Calculated properties

Formula & System & Theory & Remark & Bader charge of the adsorbed Ga atom [e] & Bader charge of the adsorbed Cl atom [e] \\
\hline
clean AlN(11-20) & reaction GaCl(g) → GaCl* (adsorption of a growth species), 1.07 nm² cell & r²SCAN+rVV10 & charges from the smooth valence density & 0.54 & -0.74 \\